Simulation summary

gas-phase dissociative ionization e⁻ + AlMe2(NMe2) → AlMe(NMe2)⁺ + CH3 + 2 e⁻
functional: r2SCAN-D4//ωB97X-D3(BJ)
remark: not checked against measurements
thermodynamic threshold (T = 0 K): 9.67 eV

dissociative electron attachment to gas-phase HfF2(OH)2 yielding F⁻ and HfF(OH)2
functional: B2GP-PLYP-D3(BJ)//ωB97X-D3(BJ)
remark: not checked against measurements
thermodynamic threshold (T = 0 K): 3.57 eV

dissociative electron attachment to gas-phase ZrI2 yielding I⁻ and ZrI
functional: B2GP-PLYP-D3(BJ)//ωB97X-D3(BJ)
remark: not checked against measurements; a ground state's spin is unsure
thermodynamic threshold (T = 0 K): 1.13 eV

the gas-phase dissociative ionization e⁻ + AlH3(NEtMe2) → AlH2(NEtMe2) + H⁺ + 2 e⁻
functional: r2SCAN-D4//ωB97X-D3(BJ)
remark: not checked against measurements
thermodynamic threshold (T = 0 K): 17.16 eV

gas-phase dissociative electron attachment e⁻ + Ti(OtBu) → Ti + OtBu⁻
functional: r2SCAN-D4//ωB97X-D3(BJ)
remark: not checked against measurements; a ground state's spin is unsure
thermodynamic threshold (T = 0 K): 2.68 eV

gas-phase ion-pair formation e⁻ + ZnMe(CH2SiMe3) → Zn(CH2SiMe3)⁺ + CH3⁻ + e⁻
functional: B2GP-PLYP-D3(BJ)//ωB97X-D3(BJ)
remark: not checked against measurements
thermodynamic threshold (T = 0 K): 9.99 eV

gas-phase dissociative electron attachment e⁻ + BBr3(OMe2) → BBr3⁻ + Me2O
functional: CCSD(T)//ωB97X-D3(BJ)
remark: not checked against measurements
thermodynamic threshold (T = 0 K): -0.28 eV

the gas-phase dissociative electron attachment e⁻ + RhCp(py) → RhCp⁻ + pyridine, py: pyridine
functional: B2GP-PLYP-D3(BJ)//ωB97X-D3(BJ)
remark: not checked against measurements
thermodynamic threshold (T = 0 K): 1.95 eV